{"formula": "rock salt tin(II) selenide", "sg": "Fm-3m, No. 225", "xc": "DFT (LDA)", "remark": "doubtful; without LO-TO splitting", "highest-frequency Γ mode without LO–TO splitting [cm⁻¹]": 43}